1. amorphous Ga-Zn oxide (Ga:Zn = 1:2), O atom (bonded to 2 Ga and 2 Zn; 2.49 Å from the defect) at an O vacancy holding one H (charge -1; as H on metal; the missing O was bonded to 1 Ga and 3 Zn; nearest metals Ga at 1.7 Å, Zn at 1.9 Å, Zn at 2.1 Å, Zn at 2.3 Å and Ga at 3.5 Å): LAK on r²SCAN geometries (remark: such values missed their lab check; a learned potential made the glass; metals trap two of the electrons, and in HSE06 such forms are almost never as stable as charge +1; the sign means little, as η is near 1) ¹⁷O quadrupolar coupling constant C_Q -2.04 MHz
2. 2H-phase MoSe2 (P63/mmc) with 1% P-for-Se substitution (dopant concentration 3.2×10²⁰ cm⁻³), layered crystal in bulk form, neutral dopant superlattice, r2SCAN+rVV10 cell parameters of the undoped host, SOC excluded: TASK on r²SCAN+rVV10 geometries (remark: not checked against measurements) energy shift of the top of the valence band on doping, with the cores of the host atoms lined up 0.069 eV, remaining spectral weight at the top of the valence band 90 %, fraction of the valence band edge state on phosphorus 3.6 %, dopant-induced CB edge shift (host-core reference) 0.014 eV, CBM spectral weight 99 %, fraction of the conduction band edge state on phosphorus 0.1 %
3. β-Si3N4(0001) surface with 6.0 NH2 and 6.0 NH groups per nm², etch step (*N)SiF3 + HCl(g) + H2O(g) → *NH + H2O(g) + SiClF3(g) (HCl breaking the last Si-N back bond, with H2O as the proton's relay; once the site has reacted with 2 HF; the site also has a dative bond), 1.50 nm² surface cell: RPBE//r²SCAN+rVV10 (remark: not checked against measurements; other bonds change too; the reference surface relaxed to a lower form) energy of reaction between the separated reactants and the separated products -0.59 eV
4. bilayer of boron phosphide on MoSSe (S-Mo-Se from the bottom) in AbA Ba stacking, atomic planes listed from the bottom, A/B/C for anions, layers strained to share one in-plane unit cell: rev-vdW-DF2 (remark: not checked against measurements; sensitive to the choice of valence shells) interlayer spacing d (between the facing atomic planes) 3.525 Å
5. hydrogen interstitial (H_i) in amorphous In-Hf oxide with In:Hf = 5:1, N = 155 atoms, sample 2: HSE06 (relaxed in HSE06) (remark: a learned potential made the glass; not checked against measurements; the RPA puts such levels lower in energy) charge transition level ε(+1/-1) below the CBM using the lowest-energy site of each charge state (-1 state restricted to the hydride) -0.91 eV, EC − ε(+1/-1) with each charge state at its lowest-energy site -0.72 eV
6. ordered Hf0.5Zr0.5O2 (#7), Hf-site Sc adjacent to Zr-site Y, polar orthorhombic phase, Hf and Zr in alternate (001) planes, charge -1, spin 1/2, about C1 symmetry, nucleus: Y with 8 O at 2.15 to 3.07 Å, part of the defect, 2.37 Å from the atom with the most spin: DD-PBE0 on HSE06 geometries (remark: this charge is never the stable one; the isotropic part lacks core polarization) isotropic part of the ⁸⁹Y hyperfine tensor 1.81 MHz, ⁸⁹Y uniaxial hyperfine constant (A∥ − a_iso)/2 -0.53 MHz
7. WOF4(g) + CH3CH(CH3)OH(g) → WO(CH3CH(CH3)O)F3(g) + HF(g): PBE0-D3(BJ)//ωB97X-D3(BJ) (remark: the same calculation in ωB97M-V missed its lab check on transition metals' reaction enthalpies) 298 K reaction enthalpy -6.3 kJ mol⁻¹
8. reaction Ir(EtCp)(CO)2* → Ir(cyclo[C(CHCH3)CHCHCHCH])(CO)2* + H* on Ir(111) precovered with 1.9 (EtCp) per nm², surface cell area 1.61 nm²: harmonic transition-state theory on RPBE//rev-vdW-DF2 (remark: an adsorbate's ring lies on the surface, and has nearly left its metal; may be too fast, as any rise to the separated fragments isn't counted; the reactant is unbound in this method, so this means little) log10 of the forward rate constant in s⁻¹ at 200 °C 10.4, log10 of the forward rate constant in s⁻¹ at 300 °C 10.9, log10 of the forward rate constant in s⁻¹ at 400 °C 11.3
9. amorphous LaAlO3 with one added Ti atom, defect charge +4, energetically preferred site of each cell, arithmetic mean over cells: r²SCAN (remark: this method missed its lab check; a learned potential made the glass) nearest-neighbor distance of Ti 1.81 Å
10. gas-phase dissociative ionization e⁻ + Mg(OH)(acac) → Mg(acac)⁺ + OH + 2 e⁻, acac: acetylacetonato: r²SCAN-D4//ωB97X-D3(BJ) (remark: not checked against measurements) thermodynamic threshold (T = 0 K) 10.73 eV
11. amorphous In-Zn-O with In:Zn = 1:3, In atom (bonded to 6 O at 2.08 to 2.34 Å), defect-free quenched configuration #5: HSE06 on r²SCAN geometries (remark: such values missed their lab check, which had only other elements; a learned potential made the glass) ¹¹⁵In quadrupolar coupling constant C_Q -229 MHz
12. gas-phase addition of CH3OH to MoO2(acac)2 giving MoO(CH3O)(acac)2(OH), acac: acetylacetonate: ωB97X-V separation in the product of the hydrogen and oxygen atoms whose bond was cleaved 3.73 Å, Mayer bond order (MBO) of the cleaved H–O bond in the product 0.00, interatomic distance R(Mo-O) of the newly created bond in the product 1.84 Å, Mayer bond order (MBO) of the newly formed Mo–O bond in the product 1.05, interatomic distance R(H-O) of the newly created bond in the product 1.01 Å, Mayer bond order (MBO) of the newly formed H–O bond in the product 0.85
13. gas-phase dissociation Co(CO)2(NO)(PMe3) → Co(CO)(NO)(PMe3) + CO: ωB97M-V//ωB97X-D3(BJ) (remark: not checked against measurements; far from the other functionals; spin-contaminated) 0 K bond dissociation energy 1.26 eV
14. amorphous In-Zn-O with In:Zn = 2:1, In atom (bonded to 6 O at 2.07 to 2.30 Å), defect-free quenched configuration #6: r²SCAN (remark: such values missed their lab check, which had only other elements; a learned potential made the glass; the sign means little, as η is near 1) ¹¹⁵In quadrupolar coupling constant C_Q 143 MHz, quadrupolar asymmetry parameter ηQ 0.95
15. non-polar Pbcn phase of HfO2 with 12.5% of the cations replaced by Sc and 6.25% by Mo, fully relaxed, single Hf26Sc4Mo2O64 SQS: r²SCAN+rVV10 effective coordination number of O 2.8, average bond distance of O to its bonded neighbors 2.054 Å
16. polar orthorhombic (Pca21) Hf0.75Zr0.25O2 with Si on 6.25% of the cation sites, stress-free, one quasi-random Hf23Zr7Si2O64 cell: GGA-PBEsol (remark: not checked against measurements) orientationally averaged ε∞ 5.12